DFT results

| crystal | space group | system | method | remark | result |
|---|---|---|---|---|---|
| CdZn2O3 (cadmium zinc oxide) | I-4m2 | (100) face, film 8.3 angstroms in thickness | r2SCAN | - | surface energy 1.04 J/m2 |
| Na3AuCo4O8 | Imm2 | - | PBEsol | - | mean electron mass 0.91 m_e |
| Cd2Zn4S5Se | Cm | neutral Cd-site vacancy (V_Cd) (next to 2 S and 2 Se), 36-atom host supercell, chemical potentials taken from the elemental phases | r2SCAN+D4+SOC | doubtful: it includes the strain energy of another functional's geometry | defect formation energy 3.53 eV |
| ZrRhAs (zirconium rhodium arsenide) | Pnma | - | OFR2 | doubtful | density of states within about 0.4 eV of the Fermi level 0.295 states/eV per atom |
| Sc2Co3Ga intermetallic | P6_3/mmc | (10-10) face, film 8.6 angstroms in thickness | PBEsol | - | work function 3.55 eV |
| ZrGe2O6 | C2/c | substitutional vanadium on the Zr site, 1 of 4 replaced | HSE06 | doubtful | calculated widest gap near the Fermi level 2.984 eV |
| CaPd2Au4 | I4/mmm | - | PBEsol | - | bulk modulus 136 GPa |
| SrIrZnGa | R3m | neutral Ir vacancy, 32-atom cell | r2SCAN | - | mean outward shift of the defect site's first shell of neighbours -0.016 Å; largest shift of a host atom 0.204 Å |
| antiperovskite MgCo3C | Pm-3m | substitutional In on the Mg site (In_Mg), 12.5% In substitution | HSE06 | doubtful: the cells may be in different spin or electronic states, so their differences needn't come from the stated change | density of states within about 0.4 eV of the Fermi level 0.378 states/eV per atom; spin polarisation near the Fermi level -34.86 %; net spin moment of the cell 37.21 μB; largest spin moment on one atom 1.724 μB |
| ScNi3PtAu intermetallic | R3m | - | r2SCAN+rVV10 | - | energy of formation -0.48 eV/atom |
| In3Sn intermetallic | P4/mmm | - | PBEsol | doubtful | density of states within about 0.4 eV of the Fermi level 0.467 states/eV per atom |
| LiBaBi intermetallic | P4/nmm | (100) face, film 12.4 angstroms in thickness | r2SCAN | - | calculated band gap 1.12 eV |